First-principles data

At the r2SCAN+rVV10 level, interstitial Fe in 2H-MoTe2 in P63/mmc shows a shortest Fe–Mo separation, defect charge +1 of 2.37 angstrom, a shortest Fe–Mo separation, defect charge 0 of 2.36 angstrom and a shortest Fe–Mo separation, defect charge -1 of 2.39 angstrom.